First-principles data

According to harmonic transition-state theory on optB88-vdW//rev-vdW-DF2, the reaction Al(CH3)3* → Al(CH3)2* + CH3* on Al/Ni-terminated NiAl(110) precovered with 1.2 iPr-amd per nm² (1.64 nm² cell, iPr-amd: N,N'-diisopropylacetamidinate) (remark: the same calculation in rev-vdW-DF2 missed its lab check on clean surfaces' barriers; the saddle has no imaginary mode on a rigid slab) has a log10 of the backward rate constant in site⁻¹ s⁻¹ at 300 °C and unit coverages of 7.3.

At the harmonic transition-state theory on RPBE//rev-vdW-DF2 level, TaI2* → TaI* + I* on C-precovered, Al-terminated Al3Ta(110) (9.3 C/nm²) (lateral cell area: 1.4 nm²) (remark: the surface itself rearranges; the layer rearranges into a lower form than its reference; the layer has a lower arrangement that the search missed; counts from the reactant's rearranged layer; the top may be too high, as its layer is in a higher form than the reactant's; the search may have missed a lower arrangement of the layer; may include a further rebuilding of the surface) shows a log10 of the backward rate constant in site⁻¹ s⁻¹ at 300 °C and unit coverages of 4.9.

At the harmonic transition-state theory on r2SCAN+rVV10//rev-vdW-DF2 level, H2* → 2 H* on silicon-terminated tetragonal WSi2(112) precovered with 8.0 chlorine atoms per square nanometre (lateral cell area: 1.24 nm²) (remark: the same calculation in rev-vdW-DF2 missed its lab check on clean surfaces' barriers; the surface itself rearranges; the layer rearranges into a lower form than its reference; the layer has a lower arrangement that the search missed; may include a further rebuilding of the surface; the products may have a lower form, or attract; the saddle is mainly another motion than the bond's breaking) shows a log10 of the backward rate constant in site⁻¹ s⁻¹ at 300 °C and unit coverages of 9.2.

According to harmonic transition-state theory on r2SCAN+rVV10//rev-vdW-DF2, the reaction TiCpCl3* + SiH3* → TiCpCl2* + SiH3Cl* on Si/Ti-terminated Ti5Si3(0001) (remark: the same calculation in rev-vdW-DF2 missed its lab check on barriers; run without spin, with rev-vdW-DF2's change with spin added; the program warned about an electronic state; an adsorbate's ring lies on the surface, and has nearly left its metal) has a log10 of the backward rate constant in site⁻¹ s⁻¹ at 300 °C and unit coverages of -17.3.

According to harmonic transition-state theory on rev-vdW-DF2, CH3CCHCCH3* → CH3CCHCCH2* + H* on θ-CuAl2(101) (Al/Cu-terminated) (remark: this method missed its lab check on barriers) has a log10 of the backward rate constant in site⁻¹ s⁻¹ at 300 °C and unit coverages of 5.3.

According to harmonic transition-state theory on optB88-vdW//rev-vdW-DF2, the dissociation of adsorbed SiH4 into adsorbed SiH3 and H on I-covered, Si-terminated tetragonal MoSi2(112) (6.5 I nm⁻²) (lateral cell area: 1.24 nm²) (remark: the same calculation in rev-vdW-DF2 missed its lab check on clean surfaces' barriers; the surface itself rearranges; the layer rearranges into a lower form than its reference; the layer has a lower arrangement that the search missed) has a log10 of the backward rate constant in site⁻¹ s⁻¹ at 300 °C and unit coverages of 6.0.

At the harmonic transition-state theory on r2SCAN+rVV10//rev-vdW-DF2 level, the bimolecular surface reaction of WO2Cl2 and AlH2 adsorbates to AlH2Cl and WO2Cl adsorbates on the (110) face of tungsten (remark: the same calculation in rev-vdW-DF2 missed its lab check on barriers; an earlier saddle may be higher) shows a log10 of the backward rate constant in site⁻¹ s⁻¹ at 300 °C and unit coverages of 3.2.

At the harmonic transition-state theory on r2SCAN+rVV10//rev-vdW-DF2 level, the reaction Ni(EtCp)* + O* → Ni(cyclo[C(CHCH3)CHCHCHCH])* + OH* on Ni(111) (remark: the same calculation in rev-vdW-DF2 missed its lab check on barriers; an adsorbate's ring lies on the surface, and has nearly left its metal; the barrier may be too low, as DFT didn't follow the whole path) shows a log10 of the backward rate constant in site⁻¹ s⁻¹ at 300 °C and unit coverages of 7.3.